Computed values

Crystal & Case & Functional & Remark & ΔE$_{rxn}$ per additional molecule for a coverage change from 2.56 to 3.41 nm⁻² (exothermic if negative) [eV] & ΔE$_{rxn}$ per additional molecule for a coverage change from 3.41 to 5.11 nm⁻² (exothermic if negative) [eV] \\
\hline
α-Al$_{2}$O$_{3}$ (surface orientation (0001), no adsorbates) & ordered monolayer of the phosphonic acid C4H11O3P (R-PO(OH)2 → RPO3H* + H*, R = butyl, H* on a surface anion) & rev-vdW-DF2 & not checked against measurements; a small difference, which magnifies errors; at one density or more, protons moved, so the layer isn't quite the equation's product; at one density or more, includes a rearrangement of the surface & -1.6 & -3.3 \\